Relaxed structures from a DFT study of interstitial H in amorphous In-W oxide (In:W = 5:1)

They can include metastable forms and reference structures, such as a clean host or a free molecule. Learned potentials proposed many of the starting structures, and made any amorphous part.

A periodic cell (HIn50O105W10, charge +1), relaxed in r2SCAN:
166
Lattice="13.1623 0 0 0 13.1623 0 0 0 13.1623" pbc="T T T"
O 1.811 7.254 0.174
O 0.894 10.09 0.176
In 9.628 7.515 0.36
O 0.445 13.037 0.433
O 11.182 5.975 0.505
O 3.309 12.056 0.547
O 8.637 11.945 0.692
In 4.533 2.51 0.906
In 7.274 10.18 0.947
O 7.685 5.998 1.031
O 6.205 0.745 1.24
O 3.429 4.439 1.187
W 12.322 9.761 1.231
O 2.225 1.94 1.345
W 5.576 6.757 1.277
O 6.56 8.216 1.347
H 10.032 3.822 1.508
In 1.298 3.903 1.59
O 11.204 0.576 1.715
In 4.859 12.487 1.945
O 4.055 7.305 1.976
In 1.957 11.238 1.965
O 7.364 3.165 2.23
O 12.468 3.573 2.164
O 13.003 8.414 2.169
O 10.775 10.152 2.178
O 5.625 10.601 2.16
O 9.799 4.355 2.29
In 1.91 7.602 2.283
W 7.929 4.817 2.381
O 5.821 5.335 2.535
In 11.697 5.689 2.487
O 9.985 7.272 2.505
O 13.144 11.137 2.495
In 9.612 12.134 2.52
O 0.808 5.875 2.607
O 4.634 2.26 2.977
O 2.392 9.459 3.052
O 8.217 10.318 3.081
In 12.091 1.892 3.212
O 3.145 12.613 3.176
In 6.871 1.394 3.304
In 2.33 1.426 3.403
In 4.075 4.258 3.435
O 8.738 0.5 3.631
O 2.044 3.55 3.618
In 9.72 8.952 3.601
O 5.887 12.774 3.923
O 7.942 5.388 4.039
O 0.416 0.779 4.099
In 6.391 10.677 4.092
O 3.171 6.03 4.323
O 10.632 11.834 4.296
O 12.038 5.299 4.49
In 12.652 11.447 4.531
In 1.028 5.198 4.675
O 10.942 2.22 4.89
O 6.836 2.447 5.091
In 2.629 9.784 5.078
O 4.518 10.734 5.267
O 1.477 11.585 5.256
In 4.252 12.81 5.263
In 10.04 0.381 5.395
O 12.415 9.42 5.386
O 2.915 1.189 5.462
In 10.734 4.198 5.531
O 0.94 7.216 5.502
O 4.091 8.216 5.486
O 4.566 4.286 5.576
O 9.459 8.808 5.639
In 6.899 4.427 5.748
W 4.202 6.485 5.838
O 5.99 6.338 6.035
O 7.038 9.824 5.966
In 1.043 0.215 6.282
O 8.926 4.41 6.328
O 12.094 12.811 6.28
O 1.422 4.064 6.368
W 13.14 8.273 6.598
In 3.23 2.951 6.761
O 5.781 12.604 6.804
In 6.859 1.473 6.894
O 1.646 9.338 6.881
O 8.749 0.612 6.991
O 11.824 7.094 6.996
W 8.582 9.524 7.037
In 5.396 10.454 7.244
O 3.348 6.35 7.378
O 4.777 1.626 7.48
O 11.382 4.08 7.542
O 9.72 10.861 7.464
O 1.477 1.673 7.74
O 3.598 12.031 7.744
In 0.112 3.268 7.8
O 7.013 3.506 7.77
In 11.831 11.721 8.048
O 12.364 9.732 8.06
O 8.51 8.227 8.211
In 9.113 3.832 8.313
O 7.29 10.669 8.366
O 0.784 12.188 8.357
O 4.163 9.437 8.544
In 2.238 10.511 8.506
W 4.843 0.045 8.59
O 3.682 3.931 8.626
O 0.475 7.772 8.57
In 8.524 12.487 8.69
In 11.704 5.879 8.802
O 6.662 0.49 8.929
In 5.708 4.51 9.034
O 0.534 4.885 9.114
O 10.524 12.932 9.05
In 2.447 5.639 9.179
O 9.588 5.649 9.197
O 5.982 6.513 9.226
O 3.548 0.85 9.558
O 12.694 2.263 9.603
In 1.134 0.635 9.701
O 11.116 7.779 9.741
W 12.531 8.814 9.767
In 7.96 6.973 9.992
O 5.141 11.854 9.957
O 9.736 2.918 10.069
In 4.793 8.088 10.075
O 1.203 9.931 10.239
In 10.973 1.288 10.337
O 5.642 3.12 10.542
In 6.827 10.587 10.532
O 7.558 4.651 10.555
O 3.034 7.076 10.6
O 11.739 10.316 10.59
In 3.659 2.653 10.674
O 6.726 8.594 10.692
O 8.463 11.813 10.816
O 2.692 4.462 10.995
O 11.911 5.148 10.979
O 12.65 0.014 11.122
In 0.341 3.661 11.088
O 1.669 2.015 11.215
O 0.18 7.857 11.201
O 2.153 12.35 11.225
In 9.879 4.811 11.28
O 7.515 1.558 11.576
O 3.951 9.478 11.604
O 9.117 6.704 11.709
In 0.279 11.332 11.659
W 7.188 3.322 11.812
In 2.079 8.669 11.794
In 4.049 11.515 11.788
In 9.935 11.041 12.129
O 10.319 0.267 12.183
O 4.144 1.407 12.379
O 6.147 11.38 12.5
In 3.006 5.648 12.614
In 12.798 6.434 12.559
O 12.211 2.168 12.683
O 8.741 3.741 12.716
In 2.203 0.697 12.815
O 5.063 6.405 12.765
In 7.337 13.12 12.756
O 0.849 4.738 12.86
O 8.83 9.406 12.953
O 6.034 3.665 13.112
O 11.554 8.709 13.134
W 11.908 0.493 13.15
O 11.705 11.429 13.155

A periodic cell (HIn50O105W10, charge +1), relaxed in HSE06:
166
Lattice="13.1623 0 0 0 13.1623 0 0 0 13.1623" pbc="T T T"
O 11.677 11.519 0.031
O 1.847 7.225 0.143
O 0.871 10.139 0.16
In 9.702 7.557 0.303
O 0.428 13.131 0.396
O 11.326 6.081 0.465
O 3.293 12.05 0.546
O 8.626 11.945 0.695
In 4.534 2.539 0.919
In 7.245 10.166 0.953
O 7.583 5.975 1.076
O 3.485 4.466 1.225
W 12.281 9.839 1.242
O 6.152 0.753 1.292
O 2.267 1.966 1.324
H 9.869 3.89 1.259
W 5.59 6.815 1.46
O 11.201 0.709 1.645
In 1.367 3.935 1.552
O 6.6 8.239 1.667
In 1.954 11.222 1.966
In 4.803 12.507 1.97
O 12.536 3.581 2.074
O 9.77 4.357 2.11
O 4.037 7.328 2.11
O 13.001 8.449 2.053
O 5.617 10.649 2.143
In 1.883 7.628 2.241
O 7.327 3.185 2.251
O 10.787 10.149 2.289
W 7.928 4.814 2.396
In 11.71 5.616 2.422
O 9.933 7.233 2.422
O 13.141 11.182 2.486
In 9.54 12.133 2.539
O 0.829 5.886 2.584
O 5.815 5.363 2.673
O 4.631 2.281 2.987
O 2.327 9.455 3.085
O 8.195 10.359 3.092
In 12.096 1.945 3.181
O 3.094 12.626 3.164
In 6.803 1.418 3.348
In 2.322 1.446 3.392
In 4.075 4.261 3.492
In 9.597 8.875 3.524
O 8.662 0.519 3.603
O 2.048 3.566 3.592
O 5.83 12.775 3.943
O 0.413 0.85 4.083
O 8.026 5.341 4.06
In 6.347 10.686 4.083
O 10.695 12.054 4.214
O 12.04 5.242 4.419
O 3.138 6.003 4.427
In 12.641 11.487 4.52
In 1.028 5.199 4.671
O 10.927 2.29 4.84
O 6.853 2.462 5.131
In 2.567 9.748 5.119
O 4.458 10.697 5.245
In 9.985 0.488 5.335
O 1.458 11.58 5.269
In 4.211 12.77 5.286
O 2.912 1.173 5.446
O 12.388 9.48 5.423
In 10.785 4.239 5.599
O 4.573 4.268 5.607
O 0.8 7.194 5.554
O 4.016 8.176 5.607
O 9.368 8.784 5.559
In 6.929 4.438 5.776
W 4.194 6.446 5.91
O 6.978 9.786 5.921
O 5.986 6.328 6.023
In 1.035 0.237 6.263
O 1.454 4.052 6.349
O 12.125 12.824 6.263
O 8.967 4.356 6.377
W 13.029 8.289 6.615
In 3.256 2.913 6.762
O 5.738 12.518 6.805
O 8.711 0.562 6.936
In 6.86 1.491 6.934
O 1.571 9.294 6.926
O 11.644 7.194 6.962
W 8.526 9.476 6.989
In 5.355 10.382 7.214
O 4.794 1.546 7.445
O 9.681 10.784 7.41
O 3.405 6.26 7.47
O 11.537 4.232 7.557
O 1.491 1.667 7.725
O 6.991 3.542 7.783
O 3.578 11.986 7.768
In 0.21 3.326 7.851
In 11.864 11.742 8.005
O 8.448 8.173 8.142
O 12.332 9.75 8.114
O 7.261 10.602 8.31
In 9.045 3.886 8.37
O 0.791 12.192 8.365
O 4.127 9.415 8.542
In 2.2 10.494 8.507
O 3.741 3.796 8.632
O 0.246 7.67 8.603
In 8.535 12.399 8.615
W 4.858 13.134 8.566
In 11.702 5.988 8.794
O 6.683 0.397 8.887
O 10.514 12.916 8.963
In 5.709 4.468 9.156
O 9.591 5.692 9.209
O 0.743 4.744 9.315
In 2.631 5.496 9.322
O 5.953 6.477 9.299
O 3.594 0.808 9.537
O 12.667 2.201 9.542
In 1.167 0.647 9.681
O 10.987 7.882 9.818
W 12.432 8.845 9.825
O 9.761 2.92 10.031
In 7.926 6.995 10.007
O 5.147 11.823 9.962
In 4.757 8.093 10.076
O 1.158 9.924 10.229
In 10.942 1.24 10.271
O 5.85 2.864 10.452
O 7.579 4.605 10.539
In 6.842 10.59 10.507
O 2.983 7.105 10.611
O 11.716 10.355 10.644
In 3.799 2.57 10.69
O 6.688 8.609 10.664
O 8.546 11.682 10.71
O 11.906 5.157 10.93
O 3.585 4.575 11.041
O 12.674 0.028 11.087
In 0.182 3.524 11.088
O 1.749 2.096 11.151
In 9.873 4.841 11.248
O 2.164 12.376 11.23
O 0.091 7.912 11.255
O 3.902 9.487 11.601
O 7.67 1.483 11.675
O 9.071 6.696 11.73
In 0.288 11.368 11.657
W 7.25 3.234 11.782
In 2.036 8.678 11.777
In 4.044 11.508 11.793
O 10.34 0.267 12.128
In 9.93 11.029 12.142
O 4.171 1.377 12.419
In 12.952 6.328 12.493
O 6.156 11.378 12.484
O 12.181 2.207 12.569
In 3.163 5.682 12.645
O 8.792 3.741 12.671
O 1.05 4.668 12.687
In 2.206 0.729 12.791
O 5.136 6.559 12.932
In 7.261 13.119 12.864
O 6.071 3.581 13.038
O 8.779 9.41 12.971
W 11.888 0.537 13.113
O 11.431 8.911 13.128

A periodic cell (HIn50O105W10, charge -1), relaxed in r2SCAN:
166
Lattice="13.1623 0 0 0 13.1623 0 0 0 13.1623" pbc="T T T"
O 6.182 3.589 0.079
O 1.797 7.241 0.159
O 0.977 10.079 0.16
In 9.552 7.475 0.376
O 0.465 13.051 0.37
O 3.346 12.094 0.52
O 11.191 6.028 0.637
O 8.674 11.896 0.701
In 4.566 2.51 0.879
In 7.244 10.132 0.9
O 7.804 5.758 1.022
O 3.453 4.42 1.08
O 6.288 0.753 1.211
O 2.293 1.908 1.343
W 5.562 6.711 1.251
O 6.722 8.075 1.316
W 12.258 9.745 1.281
In 1.405 3.884 1.561
O 11.25 0.62 1.652
O 4.067 7.446 1.815
In 1.998 11.205 1.912
In 4.927 12.486 1.905
O 10.751 10.108 2.13
O 5.53 10.526 2.051
O 12.627 3.462 2.177
In 1.903 7.636 2.247
O 13.015 8.408 2.201
O 7.594 3.352 2.541
O 5.688 5.405 2.529
In 11.858 5.458 2.475
O 9.496 7.101 2.468
O 0.017 11.131 2.459
W 8.3 4.972 2.567
O 0.928 5.838 2.592
In 9.491 11.907 2.634
O 4.72 2.258 2.946
O 10.004 4.464 2.971
O 8.129 10.272 3.017
O 2.425 9.463 3.065
O 3.196 12.604 3.143
In 12.108 1.799 3.194
In 6.935 1.427 3.262
In 2.376 1.41 3.398
In 4.15 4.242 3.454
O 8.741 0.446 3.636
O 2.152 3.539 3.614
In 8.399 8.216 3.72
O 5.953 12.703 3.848
In 6.246 10.47 4.02
O 0.482 0.766 4.1
O 7.748 5.743 4.103
H 6.634 8.402 4.094
O 10.766 11.988 4.224
O 3.242 6.049 4.321
O 12.207 5.302 4.516
In 12.703 11.432 4.504
In 1.146 5.213 4.677
O 11.027 2.184 4.893
O 6.774 2.431 5.089
In 2.641 9.787 5.093
O 1.515 11.587 5.242
In 4.349 12.838 5.187
In 10.729 4.202 5.311
O 4.515 10.755 5.305
In 10.056 0.399 5.383
O 2.986 1.188 5.461
O 1.032 7.245 5.513
O 4.146 8.24 5.49
O 12.544 9.476 5.452
O 4.602 4.308 5.589
O 9.274 8.633 5.617
In 6.894 4.446 5.693
W 4.225 6.513 5.867
O 7.053 9.956 6.047
O 8.935 4.337 6.173
O 5.985 6.342 6.196
In 1.091 0.207 6.269
O 12.145 12.821 6.287
O 1.489 4.071 6.374
W 0.059 8.282 6.62
In 3.264 2.963 6.784
O 5.79 12.672 6.807
In 6.891 1.511 6.905
O 1.738 9.348 6.925
O 8.794 0.66 7.005
O 11.87 7.128 6.971
W 8.591 9.507 7.019
In 5.422 10.53 7.291
O 11.379 4.095 7.405
O 3.306 6.399 7.37
O 9.772 10.828 7.351
O 4.816 1.694 7.53
O 1.492 1.685 7.72
In 0.096 3.27 7.737
O 7.056 3.557 7.748
O 3.642 12.054 7.792
In 11.87 11.702 8.008
O 12.429 9.728 8.088
In 9.2 3.811 8.167
O 8.495 8.28 8.278
O 0.829 12.187 8.338
O 7.327 10.734 8.432
In 2.277 10.53 8.548
W 4.866 0.093 8.608
O 3.706 3.997 8.638
O 0.544 7.761 8.574
O 4.217 9.479 8.594
In 11.701 5.875 8.729
In 8.538 12.507 8.692
O 6.695 0.54 8.925
In 5.761 4.541 9.042
O 0.488 4.901 9.043
O 10.544 12.87 9.039
O 9.592 5.627 9.114
In 2.389 5.695 9.154
O 6.004 6.547 9.246
O 3.559 0.895 9.561
O 12.703 2.278 9.559
In 1.138 0.641 9.684
O 11.149 7.755 9.694
W 12.56 8.795 9.782
O 9.763 2.879 9.935
In 7.977 6.986 10.004
O 5.188 11.918 9.98
In 4.815 8.099 10.112
In 10.999 1.265 10.292
O 1.221 9.929 10.254
In 3.622 2.718 10.647
O 5.584 3.273 10.644
O 7.582 4.663 10.573
O 3.053 7.078 10.617
O 11.755 10.261 10.619
In 6.869 10.598 10.551
O 6.741 8.606 10.747
O 2.542 4.482 10.948
O 8.491 11.844 10.86
O 11.9 5.157 10.981
O 12.664 13.146 11.046
In 0.319 3.676 11.088
O 1.657 2.018 11.204
In 9.867 4.766 11.174
O 0.216 7.811 11.176
O 2.185 12.349 11.194
O 7.434 1.539 11.513
O 3.967 9.485 11.621
O 9.193 6.69 11.669
In 0.308 11.332 11.688
W 7.214 3.306 11.834
In 2.08 8.699 11.84
In 4.081 11.526 11.778
O 10.327 0.266 12.15
In 9.962 11.002 12.156
O 4.151 1.452 12.336
O 6.176 11.398 12.498
O 12.22 2.167 12.594
O 8.835 3.622 12.599
In 2.99 5.666 12.555
In 12.741 6.464 12.583
O 5.095 6.293 12.727
In 7.455 13.109 12.732
In 2.235 0.702 12.786
O 0.795 4.749 12.883
O 8.813 9.377 12.891
W 11.913 0.505 13.117
O 11.587 8.663 13.129
O 11.746 11.421 13.133

A periodic cell (HIn50O105W10, charge -1), relaxed in HSE06:
166
Lattice="13.1623 0 0 0 13.1623 0 0 0 13.1623" pbc="T T T"
O 6.196 3.549 0.075
O 1.797 7.223 0.123
O 0.958 10.102 0.142
In 9.614 7.548 0.346
O 0.465 13.078 0.331
O 3.348 12.08 0.529
O 11.269 6.144 0.663
O 8.656 11.92 0.705
In 4.551 2.535 0.896
In 7.22 10.126 0.906
O 3.452 4.41 1.045
O 7.644 5.75 1.046
O 6.266 0.747 1.241
W 5.556 6.684 1.271
O 6.635 8.097 1.323
W 12.262 9.793 1.256
O 2.304 1.901 1.352
O 11.278 0.684 1.607
In 1.44 3.886 1.564
O 4.035 7.387 1.808
In 2.002 11.202 1.925
In 4.904 12.501 1.931
O 13.024 8.444 2.128
O 10.782 10.154 2.144
O 5.54 10.563 2.068
O 12.665 3.443 2.16
In 1.892 7.641 2.203
In 11.89 5.4 2.447
O 9.374 7.121 2.398
O 0.03 11.157 2.458
O 7.601 3.368 2.57
W 8.271 4.995 2.553
O 5.642 5.415 2.596
O 0.942 5.847 2.603
In 9.465 11.895 2.639
O 9.99 4.517 2.858
O 4.727 2.271 2.951
O 8.12 10.274 3.02
O 2.411 9.452 3.062
O 3.181 12.614 3.145
In 12.115 1.799 3.186
In 6.926 1.442 3.278
In 2.386 1.425 3.406
In 4.172 4.23 3.523
O 8.706 0.424 3.627
O 2.179 3.555 3.608
In 8.363 8.219 3.72
O 5.934 12.718 3.869
In 6.247 10.497 4.028
O 0.501 0.851 4.126
O 7.77 5.724 4.117
H 6.606 8.413 4.091
O 10.797 12.068 4.168
O 3.243 6.027 4.392
O 12.217 5.24 4.489
In 12.676 11.38 4.507
In 1.156 5.207 4.687
O 10.988 2.19 4.846
O 6.799 2.435 5.109
In 2.634 9.79 5.084
O 1.485 11.582 5.221
In 4.344 12.834 5.204
In 10.757 4.192 5.35
O 4.499 10.754 5.302
In 10.028 0.413 5.352
O 12.53 9.444 5.449
O 2.998 1.18 5.462
O 4.13 8.227 5.537
O 4.62 4.29 5.633
O 1 7.215 5.561
O 9.228 8.627 5.614
In 6.922 4.445 5.707
W 4.233 6.508 5.902
O 7.032 9.956 6.048
In 1.067 0.214 6.23
O 8.964 4.329 6.193
O 5.991 6.332 6.192
O 12.147 12.789 6.271
O 1.511 4.051 6.375
W 0.041 8.275 6.635
In 3.283 2.942 6.801
O 5.765 12.651 6.822
In 6.89 1.507 6.918
O 1.717 9.358 6.902
O 8.764 0.604 6.966
O 11.861 7.129 6.996
W 8.562 9.492 7.024
In 5.407 10.512 7.287
O 11.415 4.099 7.416
O 3.339 6.381 7.41
O 9.748 10.79 7.352
O 4.832 1.67 7.533
O 1.476 1.664 7.7
In 0.132 3.285 7.756
O 7.076 3.558 7.756
O 3.649 12.034 7.831
In 11.888 11.712 8.009
O 12.411 9.736 8.081
In 9.204 3.838 8.187
O 8.466 8.264 8.27
O 0.834 12.18 8.344
O 7.318 10.717 8.422
In 2.263 10.513 8.531
W 4.878 0.066 8.615
O 0.536 7.796 8.573
O 4.209 9.47 8.586
O 3.736 3.97 8.653
In 11.718 5.876 8.744
In 8.547 12.477 8.67
O 6.705 0.505 8.914
O 10.545 12.889 8.994
In 5.783 4.522 9.058
O 0.511 4.914 9.058
O 9.612 5.636 9.132
In 2.43 5.649 9.176
O 6.006 6.522 9.287
O 3.595 0.896 9.557
O 12.721 2.282 9.554
In 1.149 0.635 9.67
O 11.166 7.762 9.697
W 12.556 8.812 9.779
O 9.789 2.884 9.92
In 7.965 6.992 10.027
O 5.198 11.919 10
In 4.808 8.099 10.097
O 1.225 9.925 10.245
In 11.012 1.263 10.261
In 6.88 10.604 10.548
O 7.598 4.638 10.569
O 3.062 7.065 10.61
O 11.782 10.277 10.596
In 3.65 2.7 10.663
O 5.611 3.254 10.654
O 6.723 8.62 10.72
O 8.514 11.812 10.83
O 2.578 4.46 10.964
O 11.904 5.131 10.988
O 12.675 13.146 11.013
In 0.326 3.639 11.098
O 1.681 2 11.183
In 9.866 4.773 11.168
O 0.19 7.832 11.19
O 2.201 12.347 11.204
O 7.469 1.532 11.553
O 3.944 9.475 11.609
O 9.179 6.687 11.69
In 0.317 11.348 11.67
W 7.229 3.293 11.842
In 2.067 8.688 11.817
In 4.074 11.501 11.786
O 10.349 0.282 12.12
In 9.936 11.042 12.192
O 4.152 1.467 12.364
O 12.229 2.174 12.541
In 3.019 5.664 12.547
O 6.176 11.393 12.494
O 8.835 3.647 12.599
In 12.792 6.416 12.55
In 2.25 0.7 12.786
O 5.1 6.273 12.751
In 7.397 13.115 12.775
O 0.808 4.713 12.875
O 8.787 9.41 12.898
W 11.922 0.525 13.085
O 11.522 8.779 13.112
O 11.739 11.468 13.116

A periodic cell (HIn50O105W10, charge -1), relaxed in r2SCAN:
166
Lattice="13.1623 0 0 0 13.1623 0 0 0 13.1623" pbc="T T T"
O 1.835 7.184 0.146
O 0.902 10.137 0.129
O 0.429 0.022 0.39
O 11.287 6.064 0.429
In 9.627 7.525 0.359
O 3.343 12.05 0.541
O 8.633 11.949 0.639
In 4.556 2.519 0.914
In 7.301 10.194 0.984
O 7.819 6.043 1.124
O 3.495 4.476 1.185
W 12.289 9.862 1.233
O 6.11 0.796 1.299
O 2.358 1.966 1.319
W 5.629 6.855 1.419
In 1.409 3.942 1.518
O 11.093 0.685 1.563
O 6.693 8.265 1.657
O 12.565 3.646 1.933
In 1.972 11.219 1.92
O 4.062 7.466 1.966
O 13.024 8.463 2.041
In 4.788 12.564 2.066
O 7.391 3.262 2.226
In 1.907 7.62 2.242
O 5.696 10.741 2.173
O 10.802 10.251 2.284
W 8.204 4.818 2.411
In 11.707 5.643 2.415
O 13.156 11.229 2.436
O 9.931 4.373 2.493
O 10.073 7.319 2.473
In 9.61 12.189 2.469
O 5.741 5.449 2.596
O 0.86 5.882 2.573
In 11.81 2.133 3.029
O 4.704 2.336 3.016
O 2.366 9.46 3.039
O 8.274 10.421 3.136
O 3.029 12.66 3.133
O 8.59 0.591 3.384
In 2.182 1.433 3.408
In 6.759 1.568 3.364
In 4.111 4.313 3.454
O 2.089 3.581 3.577
In 9.733 8.957 3.601
O 0.183 0.91 3.68
O 7.917 5.462 4.037
In 6.436 10.793 4.133
O 5.832 12.879 4.056
O 10.681 12.262 4.239
In 12.736 12.106 4.331
O 12.109 5.181 4.412
O 3.19 6.11 4.381
In 1.054 5.185 4.676
O 10.758 2.382 4.796
In 2.528 9.815 5.063
O 4.457 10.726 5.137
In 9.661 0.663 5.204
O 7.184 2.544 5.162
O 1.467 11.623 5.157
O 2.787 1.144 5.428
O 12.275 9.323 5.38
O 0.885 7.184 5.522
In 4.27 12.828 5.465
O 4.608 4.304 5.572
In 10.689 4.37 5.567
O 9.397 8.717 5.601
In 6.992 4.568 5.761
O 4.034 8.282 5.784
W 4.176 6.49 5.924
O 6.987 9.634 5.885
O 5.954 6.43 6.061
O 1.505 3.996 6.333
O 12.397 12.896 6.316
O 8.969 4.797 6.451
O 8.306 0.03 6.598
W 13.023 8.259 6.568
In 3.326 2.841 6.712
In 1.35 13.086 6.672
O 1.542 9.34 6.875
O 11.704 7.068 6.958
W 8.521 9.355 7.048
O 5.674 12.039 7.032
O 4.907 1.279 7.067
In 7.028 1.675 7.052
In 5.256 9.957 7.056
O 11.526 4.146 7.519
O 3.364 6.209 7.468
O 9.733 10.634 7.499
H 9.068 2.114 7.625
O 3.269 12.118 7.59
O 6.928 3.7 7.75
In 0.203 3.22 7.771
O 1.598 1.647 7.854
In 11.805 11.698 7.897
O 8.463 7.979 8.127
O 12.348 9.706 8.071
In 9.148 3.799 8.333
O 7.277 10.379 8.323
In 2.197 10.456 8.52
In 8.513 12.27 8.497
W 4.955 12.956 8.531
O 3.767 3.695 8.586
O 0.282 7.642 8.647
O 4.067 9.351 8.601
O 0.703 12.105 8.555
In 11.736 5.903 8.791
O 10.456 12.993 8.774
O 6.689 0.398 8.886
In 5.686 4.505 9.204
O 0.727 4.686 9.243
O 5.904 6.529 9.227
In 2.624 5.416 9.298
O 9.641 5.592 9.263
O 3.723 0.776 9.428
O 12.642 2.17 9.525
In 1.155 0.651 9.745
O 10.957 7.852 9.755
W 12.422 8.792 9.797
O 5.108 11.65 9.862
In 7.931 6.895 10.014
In 10.863 1.234 10.209
O 9.758 2.968 10.229
In 4.745 8.04 10.166
O 1.18 9.882 10.245
O 5.928 2.799 10.373
In 6.907 10.475 10.517
In 3.877 2.5 10.636
O 7.486 4.712 10.587
O 11.703 10.36 10.594
O 8.587 11.62 10.59
O 2.939 7.036 10.656
O 6.695 8.511 10.763
O 11.973 5.17 10.938
O 3.725 4.548 10.967
O 12.665 0.025 11.085
In 0.178 3.505 11.058
O 1.799 2.107 11.159
O 2.193 12.369 11.219
In 9.947 4.843 11.341
O 0.03 7.929 11.303
In 0.279 11.341 11.593
O 7.715 1.492 11.696
O 9.136 6.725 11.71
O 3.905 9.444 11.651
W 7.271 3.263 11.781
In 2.005 8.665 11.812
In 4.072 11.481 11.805
O 10.331 0.203 12.051
In 9.962 11.003 12.076
O 4.226 1.32 12.378
O 6.173 11.385 12.41
O 12.15 2.22 12.52
In 12.977 6.309 12.534
O 1.121 4.65 12.621
In 3.215 5.669 12.581
O 8.732 3.823 12.722
In 2.248 0.712 12.802
O 5.22 6.519 12.869
O 8.771 9.412 12.924
In 7.226 13.154 12.887
O 6.029 3.579 12.995
W 11.882 0.535 13.051
O 11.397 8.931 13.146
O 11.714 11.515 13.154

A periodic cell (HIn50O105W10, charge -1), relaxed in HSE06:
166
Lattice="13.1623 0 0 0 13.1623 0 0 0 13.1623" pbc="T T T"
O 11.395 8.958 0.006
O 11.686 11.524 0
O 1.854 7.188 0.144
O 0.886 10.151 0.141
O 0.415 0.012 0.349
In 9.649 7.527 0.336
O 11.325 6.115 0.456
O 3.342 12.039 0.532
O 8.627 11.944 0.644
In 4.513 2.541 0.925
In 7.297 10.186 0.981
O 7.757 6.04 1.134
O 3.466 4.478 1.185
O 6.076 0.79 1.308
O 2.325 1.975 1.325
W 12.282 9.879 1.251
W 5.616 6.852 1.44
O 11.094 0.707 1.534
In 1.396 3.956 1.532
O 6.656 8.274 1.657
In 1.96 11.22 1.906
O 12.561 3.661 1.955
O 4.057 7.456 1.991
O 13.026 8.496 2.045
In 4.766 12.559 2.068
O 7.404 3.265 2.247
In 1.903 7.629 2.226
O 5.714 10.767 2.17
O 10.808 10.247 2.321
W 8.179 4.832 2.416
In 11.706 5.641 2.423
O 10.032 7.326 2.447
O 13.152 11.251 2.434
O 9.904 4.424 2.459
In 9.603 12.176 2.469
O 5.716 5.447 2.613
O 0.865 5.901 2.597
In 11.812 2.121 3.003
O 4.696 2.355 3.007
O 2.357 9.468 3.03
O 8.264 10.425 3.137
O 3 12.675 3.091
O 8.541 0.556 3.365
In 2.185 1.444 3.413
In 6.736 1.571 3.352
In 4.103 4.314 3.48
O 2.087 3.589 3.58
In 9.681 8.938 3.579
O 0.19 0.941 3.67
O 7.903 5.461 4.04
In 6.43 10.812 4.127
O 5.808 12.884 4.052
O 10.708 12.35 4.199
In 12.756 12.158 4.317
O 12.104 5.193 4.418
O 3.203 6.095 4.413
O 10.732 2.385 4.742
In 1.051 5.182 4.687
In 2.538 9.85 5.04
O 4.455 10.746 5.142
O 1.474 11.647 5.147
In 9.616 0.691 5.157
O 7.168 2.528 5.158
O 2.798 1.141 5.43
O 12.316 9.256 5.437
In 4.294 12.85 5.491
O 4.605 4.287 5.586
In 10.713 4.337 5.57
O 0.931 7.151 5.577
O 9.369 8.714 5.581
In 7.002 4.55 5.759
O 4.058 8.273 5.78
W 4.184 6.493 5.935
O 6.984 9.656 5.879
O 5.954 6.398 6.068
O 1.502 3.972 6.331
O 12.433 12.888 6.311
O 8.983 4.75 6.43
O 8.326 0.051 6.594
W 13.096 8.235 6.616
In 3.333 2.844 6.722
In 1.371 13.082 6.681
O 1.581 9.377 6.849
In 7.014 1.657 7.04
W 8.519 9.36 7.033
In 5.259 9.976 7.043
O 5.674 12.05 7.029
O 4.909 1.274 7.066
O 11.803 7.035 7.05
O 11.538 4.114 7.514
O 3.381 6.215 7.476
O 9.73 10.63 7.451
H 9.078 2.091 7.604
O 3.291 12.12 7.63
O 6.931 3.677 7.744
In 0.228 3.227 7.794
O 1.598 1.635 7.869
In 11.828 11.7 7.872
O 8.473 8.007 8.127
O 12.351 9.725 8.088
In 9.131 3.764 8.312
O 7.292 10.394 8.306
In 2.208 10.445 8.522
O 0.722 12.102 8.547
In 8.533 12.259 8.475
W 4.964 12.944 8.547
O 3.771 3.714 8.59
O 4.088 9.364 8.587
O 0.432 7.766 8.651
In 11.672 5.848 8.807
O 10.472 12.967 8.765
O 6.698 0.377 8.871
In 5.694 4.491 9.185
O 9.59 5.563 9.247
O 0.723 4.703 9.256
In 2.622 5.43 9.301
O 5.908 6.506 9.255
O 3.787 0.801 9.435
O 12.646 2.17 9.531
O 11.081 7.778 9.736
In 1.131 0.639 9.75
W 12.491 8.796 9.787
O 5.118 11.652 9.87
In 7.915 6.887 10.02
In 4.75 8.05 10.141
In 10.869 1.222 10.182
O 9.763 2.943 10.194
O 1.203 9.903 10.265
O 5.895 2.826 10.4
In 6.92 10.486 10.506
In 3.85 2.515 10.647
O 7.472 4.694 10.607
O 2.969 7.045 10.644
O 11.737 10.309 10.628
O 8.628 11.567 10.561
O 6.693 8.526 10.722
O 11.932 5.128 10.939
O 3.644 4.54 10.983
O 12.652 -0.001 11.068
O 1.782 2.091 11.148
In 0.176 3.498 11.063
O 2.202 12.381 11.225
In 9.898 4.807 11.307
O 0.081 7.913 11.299
O 3.905 9.449 11.634
In 0.288 11.341 11.612
O 7.648 1.492 11.73
O 9.143 6.708 11.7
W 7.229 3.26 11.806
In 2.026 8.652 11.808
In 4.069 11.473 11.808
O 10.333 0.214 12.029
In 9.965 10.982 12.076
O 4.188 1.365 12.399
O 6.182 11.393 12.395
O 12.157 2.201 12.509
In 12.961 6.298 12.496
O 1.087 4.653 12.63
In 3.205 5.668 12.594
O 8.712 3.8 12.705
In 2.238 0.718 12.807
O 5.195 6.515 12.904
O 8.771 9.408 12.937
In 7.213 13.152 12.931
W 11.869 0.529 13.03
O 6.01 3.586 13.024
